DFT results

hydroxylated α-cristobalite SiO2(101) (single silanols, 4.9 OH/nm²), band of the B-O stretch of O bonded to B and Si (mixed with the symmetric B-O stretch of OH bonded to B; one mode per cell) at the reacting site before the step B-O-H* + HfCl4 → B-O-HfCl3* + HCl (earlier: BCl3 binds at O-H and loses Cl as HCl, then H2O replaces the grafted group's Cl with OH, releasing HCl (twice)), A_cell = 1.6 nm² | r²SCAN+rVV10 (remark: such values missed their lab check in r2SCAN+rVV10) | harmonic frequency 1428 cm^-1 | harmonic vibrational frequency upon H-to-D isotopic substitution 1409 cm^-1